Computed values

We ran r²SCAN+rVV10 on MgZn₃S₂Se₂ (Pm) and found that its ΔE_f is -1.05 eV atom⁻¹.
We ran PBEsol on Mg₃Sc₄Ti (P4/mmm) (remark: without LO-TO splitting) and found that its highest-frequency Γ mode without LO–TO splitting is 263 cm^-1.